compound  space group  system  functional  result
W3NbCN3  Cm  (001) in-plane biaxial strain of +3%  PBE  maximum first-shell Nb–neighbour separation r_max 2.273 Å; (001) out-of-plane strain -1.637 %
NbTa3N4O4  Cm  (100) in-plane biaxial strain of -1%  r2SCAN  maximum first-shell Nb–neighbour separation r_max 2.250 Å; (100) out-of-plane strain 1.099 %